First-principles data

DFT-LDA gives BiLiO2 (R-3m) an electron effective mass m* of 0.37 m0. rev-vdW-DF2 predicts that RuO4 (C2/c) (-1.5% biaxial strain in the (100) plane) has an electron effective mass m* of 2.40 m0. DFT (PBE) predicts that GeN2OSi (Cm) (+1% [010] uniaxial strain) has an electron effective mass m* of 0.45 m0. PBE+D3(BJ) predicts that Ca2MgO6Zn3 (R3) (biaxially strained by -1% in the (0001) plane) has an electron effective mass m* of 0.26 m0. DFT (PBEsol) predicts that ZnSn3O4 (Pmm2) has an electron effective mass m* of 0.48 m0. WC predicts that Ca2F6KRb (Fm-3m) (+3% [001] uniaxial strain) has an electron effective mass m* of 0.53 m0. DFT (PBEsol) gives Ca2Cl7Rb3 (I4/mmm) (biaxially strained by -2% in the (110) plane) an electron effective mass m* of 0.43 m0. PW91 predicts that cubic rubidium trifluorozincate (+1.5% biaxial strain in (111), no Poisson relaxation) has an electron effective mass m* of 0.42 m0.